[DFT (r2SCAN)] Ba2Bi2O5 (P21/c): strain at the best simple match to Ge(001) = 8.2 %
[DFT (r2SCAN)] orthorhombic ThGdKTe6 (Imm2, orthorhombic): strain at the best simple match to Ge(001) = 12.3 %